Compound & Space group & System & Theory & Remark & Result \\
\hline
alpha-quartz silicon(IV) oxide & - & Ga$_{Si}$-Li$_{i}$ pair, charge -1, spin 1/2, about C1 symmetry, nucleus: O with 1 Si at 1.57 Å and 1 Ga at 1.88 Å, 1.88 Å from the atom with the most spin & hybrid DFT (HSE06) & this charge is never the stable one & ¹⁷O Fermi contact term -120 MHz; ¹⁷O dipolar hyperfine coupling T (A∥ = a$_{iso}$ + 2T) -19.1 MHz; ∫(ρ↑ − ρ↓) dV over the atom's Voronoi cell 0.127 electrons; PAW-sphere s spin population of the atom 0.013 electrons; l = 1 component of the spin population in the atom's PAW sphere 0.089 electrons \\
bare β-Si3N4(0001) & - & F atom (bonded to Si of the surface; F-surface Si 1.57 Å) of reacted MoF6 (split into F3Mo (on N) and 3 × F (on Si)), coverage 0.67 per nm² & r²SCAN+rVV10 & the surface is metastable, as it has a lower form; other products may be lower & z − z(top heavy atom of the adsorbate-free surface) 1.1 angstrom \\
H$_2$* splitting into 2 H* on Ru(10$\bar{1}$5) precovered with 1.8 dmbd per nm² & - & 1.69 nm² cell, dmbd: 2,3-dimethylbutadiene & harmonic transition-state theory on optB88-vdW//rev-vdW-DF2 & the same calculation in rev-vdW-DF2 missed its lab check on clean surfaces' barriers; no saddle was found on the path & common logarithm of the rate constant of the back reaction in s⁻¹ per site, at 300 °C and unit coverages 7.3; log10 of the unblocked reaction probability per gas-surface encounter at 300 °C (no blocking by the layer) 0.0 \\
a bilayer of BiTeCl (Te-Bi-Cl from the bottom) on BiTeCl (Cl-Bi-Te from the bottom) in AcB CaB stacking & - & sites lettered from the bottom, anions in capitals & HSE06 on r²SCAN+rVV10 geometries & not checked against measurements & valence band maximum at the Γ point with respect to the top-surface vacuum level -6.882 eV; layer 1 character of the valence-band maximum (bottom layer = 1) 50 %; layer 2 character of the valence-band maximum (bottom layer = 1) 50 %; vacuum-aligned CBM at the Gamma point (top-side vacuum reference) -5.001 eV; contribution of layer 1 from the bottom to the conduction band minimum 54 %; contribution of layer 2 from the bottom to the conduction band minimum 46 % \\
baddeleyite (zirconium(IV) oxide) & - & N$_{O}$-Nb$_{Zr}$ pair, charge +1, spin 1/2, on the O site with 3 Zr at a mean 2.09 Å, about C1 symmetry, nucleus: N with 1 Nb at 2.02 Å and 2 Zr at 2.19 to 2.25 Å, part of the defect and with the most spin & r²SCAN on HSE06 geometries & this charge is never the stable one & ¹⁴N quadrupole coupling constant e²qQ/h 5.93 MHz; ∫(ρ↑ − ρ↓) dV over the atom's Voronoi cell 0.817 electrons \\
HCl adsorbed on Si-terminated CoSi2(111) precovered with 9.9 Cl per nm² & - & 1.12 nm² cell & rev-vdW-DF2 & the surface itself rearranges; the layer rearranges into a lower form than its reference; the layer has a lower arrangement that the search missed; may include a further rebuilding of the surface & intramolecular Cl–H bond length of the adsorbed species 1.30 angstrom \\
Ti5Si3 & P63/mcm & dissolved In, rich limits set by the pure elements or spontaneous vacancies, ignoring other compounds & optB86b-vdW on r²SCAN geometries & not checked against measurements; this route is in doubt & activation energy for interstitial diffusion at equilibrium under Ti-rich conditions, referenced to the most stable site 3.68 eV; activation energy for interstitial diffusion at equilibrium under Si-rich conditions, referenced to the most stable site 3.29 eV \\
polar Pca2₁ phase of Hf$_{0.25}$Zr$_{0.75}$O$_2$ with 6.25 cat.% Ca and compensating vacancies on 3.12% of O sites & - & stress-free, one quasi-random Zr23Hf7Ca2O62 cell, uniform polarization reversal with the polar and spacer layers swapping roles & HSE06 on r²SCAN+rVV10 geometries & not checked against measurements & activation barrier for ferroelectric switching 45.9 meV per formula unit \\
short-circuited MIM structure (insulator: wurtzite AlN(0001), electrodes: MoSi$_2$(110)) & - & 8 cation planes thick, tetragonal MoSi2 strained to fit the film, abrupt single-domain model, polarized from bottom to top, with one N vacancy in the outermost layer at the bottom interface, one per 75 Å², neutral cell, planes counted from the interface that the polarization points away from & r²SCAN+rVV10 & not checked against measurements; an electrode reconstructed & ΔE$_{band}$ relative to E$_F$ at cation plane no. 1 (defective − defect-free) -0.28 eV; ΔE$_{band}$ relative to E$_F$ at cation plane no. 2 (defective − defect-free) -0.23 eV; ΔE$_{band}$ relative to E$_F$ at cation plane no. 3 (defective − defect-free) -0.20 eV; ΔE$_{band}$ relative to E$_F$ at cation plane no. 4 (defective − defect-free) -0.16 eV; ΔE$_{band}$ relative to E$_F$ at cation plane no. 5 (defective − defect-free) -0.11 eV; ΔE$_{band}$ relative to E$_F$ at cation plane no. 6 (defective − defect-free) -0.07 eV \\
Cl/W(110) with 7.1 Cl per nm² added to the bare surface & - & one impact of a neutral 25 eV Ar atom, incident along the normal, aimed at a point 0.1 Å from the highest atom, which is Cl, on a line that passes 0.08 Å from Cl 1.9 Å above the top and 1.30 Å from W 0.1 Å below the top, slab at 0 K & DFT (r2SCAN) & not checked against measurements; one trajectory, not a mean; too near zero to tell its sign & reaction energy for initial slab + free projectile → relaxed slab + outgoing species at rest 0.07 eV \\
zircon-type hafnium(IV) silicate & - & Ti$_{Hf}$ center, charge +1, spin 1/2, about C1 symmetry, nucleus: Hf with 8 O at 2.06 to 2.32 Å, 2.13 Å from the atom with the most spin & DD-PBE0 on HSE06 geometries & the isotropic part lacks core polarization & Hf-177 isotropic HFCC -18.5 MHz; ¹⁷⁷Hf anisotropic hyperfine parameter b (A∥ = a + 2b) -0.65 MHz \\
missing In atom near the HfO$_2$/InAs(001) interface, In-terminated on the InAs side & - & 6.7 Å into the InAs from interface 2, the lower cation-terminated (001) face of InAs against HfO2, at a site bonded to 4 As & HISS & one site in one model; the defect moves or rebonds away from this site; the same calculation in HSE06 missed its lab check & effective correlation energy U_eff at charge state +2 -0.76 eV; effective correlation energy U_eff at charge state +1 1.08 eV \\